DFT results

Compound & Space group & Case & Theory & Remark & Result \\
\hline
ZrNiAl-type RuHfP (11-20) surface & - & - & DFT-r2SCAN & - & γ$_{surf}$ 2.10 J/m2 \\
Ba$_3$As$_2$O$_8$ & R-3m & - & r2SCAN, averaged at 300 K, over all directions & - & direction-averaged hole mass 3.88 m_e \\
indium gallium oxide (In$_2$Ga$_4$O$_9$) & C2/m & - & DFT-r2SCAN & - & computed smallest valence-to-conduction band separation at the same k-point 2.49 eV \\
FeKAs$_2$O$_7$ & P-1 & - & r2SCAN+rVV10 & - & largest site-resolved magnetic moment 3.97 Bohr magnetons; spontaneous magnetization 0.00 T; energy gain of the FM state over the most stable alternative spin configuration -15 meV per magnetic atom \\
gadolinium molybdenum oxide (Gd$_2$Mo$_3$O$_{12}$) & C2/c & - & r2SCAN+U+rVV10 & - & modulus of rigidity 33 GPa; Young's modulus 87 GPa \\
palmierite-type V$_2$Pb$_3$O$_8$ & - & - & DD-RSH-CAM with spin-orbit coupling & - & computed E$_g$ 4.63 eV \\
AlCdSbTe & R3m & - & DD-RSH-CAM with spin-orbit coupling & - & computed E$_g$ 1.64 eV \\
intermetallic Tl$_2$PbBi & P4mm & - & DFT-PBEsol & - & modulus of rigidity 11 GPa; Young's modulus 31 GPa \\
sodium zirconium telluride (NaZr$_3$Te$_6$) & P-3m1 & - & optB86b-vdW & - & net magnetization 0.00 μB/atom \\
lead magnesium zinc sulfide (PbMg$_{15}$Zn$_{16}$S$_{32}$) & I-4m2 & - & r2SCANh & - & computed E$_g$ 2.64 eV \\
Sc$_6$TeSe$_3$ & P2$_1$/m & - & r2SCAN+rVV10 & - & cell volume per atom 22.1 A^3/atom \\
silver bismuth oxide (Ag$_4$Bi$_2$O$_5$) & Pnna & - & HSE06 (on a learned potential's structures, which DFT didn't relax again where its forces were small, with any size correction from that potential's own relaxations, and in HSE06's lattice) & - & lowest barrier to long-range interstitial Cu migration with the HSE06 hybrid functional 0.871 eV \\
intermetallic HoTcAl & Imma & ion: Tc, by: vacancy, directions: 1 & a learned potential (on structures that it relaxed and DFT didn't) & - & activation energy for technetium migration by the vacancy mechanism along the most favourable path, from a machine-learned interatomic potential 1.33 eV \\
scheelite-type VSmO$_4$ & - & - & DFT-HSE06 & 4f levels left out & computed smallest valence-to-conduction band separation at the same k-point 4.68 eV \\
intermetallic SrAu$_2$Bi$_4$ & P4$_2$/mnm & - & r2SCAN+rVV10 & - & formation energy per atom -0.27 eV/atom \\
zirconium nitride (Zr$_5$N) & C2/c & no spin & DFT-r2SCAN & - & theoretical density 6.46 g/cm3; E$_{coh}$ 6.20 eV/atom; DOS at the Fermi level 0.652 per eV per atom \\